DFT results

At the r2SCAN meta-GGA level, an In atom (neighbours O at 2.08, 2.11, 2.12, 2.19 and 2.27 Å; nearest metal Ga at 2.93 Å; 5.14 Å from the defect) at an O vacancy (charge +1; the missing O was bonded to 1 In, 2 Ga and 1 Zn; nearest metals Ga at 2.0 Å, In at 2.4 Å, Ga at 2.5 Å, Ga at 2.8 Å and Zn at 2.9 Å) in InGaZnO₄ in the amorphous state (remark: a learned potential made the glass; it may ionize in a larger cell; this form is never the stable one in HSE06) shows a s-orbital spin population in the atom's PAW sphere of 0.005 electrons, a p-electron spin moment of the atom within its PAW sphere of 0.003 electrons and a d component of the site-projected spin magnetisation (PAW sphere) of 0.001 electrons.